DFT results

AgY in Cmcm by r2SCAN → net magnetization 0.00 μB per atom